Computed values

At the optB88-vdW level, CrB-type VB [Cmcm] shows a density of states N(E) averaged over approximately EF ± 0.2 eV of 0.312 states/eV per atom and a mean Fermi velocity ⟨vF⟩ of 3.917 10⁵ m/s.